Simulation summary

LiMg(SO4)F (P-1, #2) | r²SCAN | C11 145 GPa | C12 41.7 GPa | C13 34.6 GPa | C22 127 GPa | C23 41.7 GPa | C33 103 GPa
Ba2Mo2N5 (C2/m) | r²SCAN | C46 15.0 GPa
hilgardite-type Eu2B5O9Br | r²SCAN | C44 67.2 GPa | C55 56.8 GPa | C66 23.0 GPa
ZrRuSi (Pnma) | r²SCAN | C11 296 GPa | C12 107 GPa | C13 154 GPa | C22 290 GPa | C23 178 GPa | C33 278 GPa